Calculated properties

Al2MgS4 [I-42m] by DFT (LDA) -> electron effective mass 0.42 m_e
Ba4Bi2S [C2/m] by DFT (r2SCAN) -> electron effective mass 0.40 m_e
ordered Sc2Se1.5S1.5 [C2/m] by r2SCAN+D3(BJ) (remark: doubtful) -> electron effective mass 0.77 m_e
ordered Mg0.8Hg0.2Se0.2Te0.8 [I-4] by TASK -> electron effective mass 1.42 m_e